Simulation summary

[HSE06] α-aluminum oxide (space group R-3c), Ru_Al defect, charge +2, spin 3/2, about C3 symmetry, nucleus: Al with 6 O at 1.82 to 2.05 Å, 3.6 Å from the atom with the most spin, mean of 3 alike: e²qQ/h of ²⁷Al = 4.07 MHz, quadrupolar asymmetry parameter ηQ = 0.05, spin-up minus spin-down electron count in the atom's Voronoi cell = 0.004 electrons, p-orbital spin population in the atom's PAW sphere = 0.001 electrons, d-orbital spin population in the atom's PAW sphere = 0.001 electrons
[r2SCAN on HSE06 geometries] aluminum nitride (AlN), Li_Al–Sc_Al, charge +1, spin 3/2, about Cs symmetry, nucleus: Al with 4 N at 1.87 to 1.89 Å, 3.81 Å from the atom with the most spin, mean of 2 alike: e²qQ/h of ²⁷Al = 3.26 MHz, spin-up minus spin-down electron count in the atom's Voronoi cell = -0.004 electrons